{"formula": "MgBa2AsSb", "case": "(100) film, about 10 Å thick (on the ordered crystal's own axes), with Sr for the outermost Ba", "xc": "r2SCAN", "ionization potential (IP) [eV]": 3.73}
{"formula": "CaTa2O6", "sg": "C2/m", "case": "(010) surface, 5.7 Å film", "xc": "r2SCAN+D3(BJ)-ATM", "calculated smallest valence-to-conduction band gap at the same k-point [eV]": 4.334}